We ran r2SCAN+rVV10 on CH_Se in free-standing monolayer 1T-SnSe₂ (remark: a lower bound, as the guest's own compounds aren't counted; not checked against measurements) and found that its formation energy when neutral (Sn-rich, with C from graphite and H from H2 gas) is 2.65 eV and its formation energy when neutral (Se-rich, with C from graphite and H from H2 gas) is 3.21 eV.
When silver adatom on free-standing single-layer 1T-HfS₂ is calculated with r2SCAN+rVV10 (remark: depends on the cell's size; not checked against measurements), the formation energy when neutral (from fcc Ag) is 1.68 eV.